Simulation summary

zinc atom replacing aluminum at the Σ3 [1-10](111) symmetric tilt grain boundary in IrAl of CsCl type, 1 solute atom per 0.62 nm² by GGA-PBEsol (remark: not checked against measurements) → segregation energy at the most stable site, relative to a substitutional site in bulk IrAl (negative = favorable segregation) 0.29 eV
P substituting for Al at the coincidence interface of IrAl(110) with Ta-terminated WC-type TaN(0001), one solute atom per 1.14 nm², matched at 9:16 surface cells, rotated by 5.9°, TaN strained by -0.4% and -4.2% by GGA-PBEsol (remark: not checked against measurements; an idealized interface, with no sites tried inside the TaN) → segregation energy at the most stable site, relative to a substitutional site in bulk IrAl (negative = favorable segregation) -1.94 eV
S substituting for Al at the coincidence interface of IrAl(110) with O-terminated α-quartz SiO2(0001), one solute atom per 1.27 nm², matched at 10:6 surface cells, rotated by 0°, SiO2 strained by 1.4% and -0.6% by r2SCAN meta-GGA (remark: not checked against measurements; an idealized interface, with no sites tried inside the SiO2; the partner has distorted; the host has moments that may be an artifact; the solute relaxes over 1 Å off that site) → segregation energy at the most stable site, relative to a substitutional site in bulk IrAl (negative = favorable segregation) -3.15 eV